Calculated properties

## CoCp2 adsorbed on bare cubic TaN(100), distorted, molecularly adsorbed at 0.65 per nm²
r²SCAN+rVV10 results
remark: this method missed its lab check; the program warned about an electronic state; partly dissociated, with a bond stretched by over 18%; the thin slab distorts; the surface is metastable, as it has a lower form
adsorbate binding energy Eb (more negative = stronger binding): -2.11 eV

## TiCl4 on GaAs(110) with full OH coverage of the top Ga atoms and full H coverage of the top As atoms (one per atom), molecularly adsorbed at 0.74 per nm²
rev-vdW-DF2//r²SCAN+rVV10 results
remark: not checked against measurements; the surface is metastable, as it has a lower form; at best metastable, as a reacted form is lower in r2SCAN+rVV10
adsorbate binding energy Eb (more negative = stronger binding): -1.00 eV

## SiMe3(NMe2) adsorbed on bare β-Si3N4(0001), molecularly adsorbed at 0.67 per nm²
RPBE-D3//r²SCAN+rVV10 results
remark: not checked against measurements; the surface is metastable, as it has a lower form; at best metastable, as a reacted form is lower in r2SCAN+rVV10
adsorbate binding energy Eb (more negative = stronger binding): -2.10 eV

## dicobalt hexacarbonyl tert-butylacetylene adsorbed on amorphous InGaZnO4 with 6.9 OH per nm², coverage 0.43 per nm², intact
rev-vdW-DF2//r²SCAN+rVV10 results
remark: not checked against measurements; one small patch, and a learned potential made the glass; the surface is metastable, as it has a lower form
adsorbate binding energy Eb (more negative = stronger binding): -0.76 eV

## HfF4 on partially silylated alpha-cristobalite SiO2(101) with 2.4 OSiMe3 and 2.4 OH per nm², molecularly adsorbed at 0.61 per nm²
rev-vdW-DF2//r²SCAN+rVV10 results
remark: not checked against measurements; distant slab atoms move, so it may depend on the cell's size; one of several forms of this termination
adsorbate binding energy Eb (more negative = stronger binding): -0.89 eV

## RhCl(PF3)2 adsorbed on H-precovered Rh(111) with 12.7 H atoms per nm², surface cell area 1.57 nm²
rev-vdW-DF2 results
remark: this method missed its lab check on clean surfaces
adsorption energy ΔE_ads (exothermic negative): -2.94 eV

## Si-terminated TiSi(210) (lattice constants b < c < a) with adsorbed HBr
r²SCAN+rVV10//rev-vdW-DF2 results
remark: the same calculation in rev-vdW-DF2 missed its lab check
adsorption energy ΔE_ads (exothermic negative): -0.56 eV

## SF6 on the fully Si–H terminated Si(110) surface, molecularly adsorbed at 0.80 per nm²
ωB97M-V//r²SCAN+rVV10 results
remark: not checked against measurements
adsorbate binding energy Eb (more negative = stronger binding): -0.19 eV

## octafluorocyclobutane adsorbed on Ru(0001), with a quarter layer of O in hcp hollows (2×2), molecularly adsorbed at 0.99 per nm²
rev-vdW-DF2 results
remark: not checked against measurements
adsorbate binding energy Eb (more negative = stronger binding): -0.33 eV

## atomic chlorine on the bare NiO(100) surface, adsorbate density 0.73 nm^-2
HSE06-D3//r²SCAN+rVV10 results
remark: not checked against measurements; no Hubbard U
adsorbate binding energy Eb (more negative = stronger binding): -1.59 eV
Ead referenced to 0.5 Cl2: -0.28 eV

## O3 on (2×1) Si0.5Ge0.5(100) with the dimer dangling bonds saturated by hydrogen, one H per dimer atom, molecularly adsorbed at 0.82 per nm²
RPBE-D3//r²SCAN+rVV10 results
remark: not checked against measurements; one random arrangement of the alloy; at best metastable, as a reacted form is lower in r2SCAN+rVV10; a bond of the surface opens
adsorbate binding energy Eb (more negative = stronger binding): -2.45 eV

## SbCl3 adsorbed on hydroxylated α-Al2O3(0001), with 15.3 bridging OH per nm², coverage 0.73 per nm², intact
RPBE-D3//r²SCAN+rVV10 results
remark: not checked against measurements
adsorbate binding energy Eb (more negative = stronger binding): -0.98 eV

## Hf(NEt2)4 adsorbed on bare Cu2O(111), molecularly adsorbed at 0.81 per nm²
rev-vdW-DF2//r²SCAN+rVV10 results
remark: not checked against measurements
adsorbate binding energy Eb (more negative = stronger binding): -2.58 eV

## O2 on bare tetragonal rutile TiO2(110), molecularly adsorbed at 0.87 per nm²
r²SCAN+rVV10 results
remark: not checked against measurements; depends on the slab's thickness
adsorbate binding energy Eb (more negative = stronger binding): -0.28 eV

## Mo(N(CH3)2)4 adsorbed on Mo(110) precovered with 14.3 Si per nm², surface cell area 1.75 nm²
RPBE//rev-vdW-DF2 results
remark: the same calculation in rev-vdW-DF2 missed its lab check on clean surfaces; includes a transfer of charge that depends on the cell, and is probably overstated
adsorption energy ΔE_ads (exothermic negative): -0.17 eV

## EtOH adsorbed on bare monoclinic HfO2(001), molecularly adsorbed at 0.95 per nm²
ωB97M-V//r²SCAN+rVV10 results
remark: the surface is metastable, as it has a lower form; at best metastable, as a reacted form is lower in r2SCAN+rVV10
adsorbate binding energy Eb (more negative = stronger binding): -1.88 eV

## SiH4 adsorbed on Ir(111) precovered with 7.8 F per nm², 1.03 nm² cell
optB88-vdW//rev-vdW-DF2 results
remark: the same calculation in rev-vdW-DF2 missed its lab check on clean surfaces; an adsorbed state may be short-lived; only a state on top of the layer, and a chemisorbed one may have been missed; it may split as it lands
adsorption energy ΔE_ads (exothermic negative): -0.22 eV

## Cl adatom on a bare rutile-SnO2(110) slab, adsorbate density 0.78 nm^-2
ωB97M-V//r²SCAN+rVV10 results
remark: not checked against measurements; depends on the slab's thickness
adsorbate binding energy Eb (more negative = stronger binding): -1.35 eV
Ead referenced to 0.5 Cl2: -0.10 eV

## acetic acid adsorbed on bare monoclinic WO3(001), coverage 0.92 per nm², intact
RPBE-D3//r²SCAN+rVV10 results
adsorbate binding energy Eb (more negative = stronger binding): -0.89 eV

## CF2 on clean CoSi2(111) with a Si-Co-Si trilayer termination, molecularly adsorbed at 0.91 per nm²
vdW-DF2 results
remark: not checked against measurements; at best metastable, as a reacted form is lower in r2SCAN+rVV10
adsorbate binding energy Eb (more negative = stronger binding): -1.75 eV

## NH2 on a fluorinated β-Ga2O3(010) slab with 2.9 terminal and 8.7 bridging F per square nanometre, molecularly adsorbed at 0.73 per nm²
RPBE-D3//r²SCAN+rVV10 results
remark: not checked against measurements; the surface is metastable, as it has a lower form
adsorbate binding energy Eb (more negative = stronger binding): -1.42 eV

## cyclo[C(CHCH3)CHCHCHCH] adsorbed on Al-terminated RuAl(100)
optB88-vdW//rev-vdW-DF2 results
remark: the same calculation in rev-vdW-DF2 missed its lab check
adsorption energy ΔE_ads (exothermic negative): -2.68 eV
formation energy relative to CH4(g) and H2(g): 5.53 eV

## RuO4 adsorbed on hydroxylated wurtzite ZnO(10-10), with 3.0 terminal OH, 3.0 bridging OH and 3.0 H2O per nm², coverage 0.75 per nm², intact
rev-vdW-DF2//r²SCAN+rVV10 results
remark: not checked against measurements
adsorbate binding energy Eb (more negative = stronger binding): -0.41 eV

## EtI adsorbed on Co(0001), with a full layer of H in fcc hollows, molecularly adsorbed at 1.19 per nm²
r²SCAN+rVV10 results
remark: not checked against measurements
adsorbate binding energy Eb (more negative = stronger binding): -0.42 eV